Calculated properties

α-cristobalite SiO2(101) with 4.9 single silanols per nm², surface O atom (bonded to Si, and to Al of the adsorbate; 0.4 Å below the adsorbate-free surface's top heavy atom) beside the adsorbed product of the step Al-O-H* + HfCl4 → Al-O-HfCl3* + HCl (earlier: AlMe3 monomer binds at O-H and loses Me as CH4, then H2O replaces the grafted group's Me with OH, releasing CH4 (twice)), coverage 0.61 per nm²
functional: r²SCAN ΔSCF on r²SCAN+rVV10 geometries
remark: its lab check passed, but had no case like this; the product may have lower forms
core-level O 1s binding energy (from the vacuum level of the adsorbate-free surface, calibrated to one measured line): 536.94 eV
core-level O 1s binding-energy shift (relative to the substrate's own line): -1.03 eV
initial-state part of the O 1s shift (relative to the substrate's own line): -0.98 eV
final-state (screening) part of the O 1s shift (relative to the substrate's own line): -0.05 eV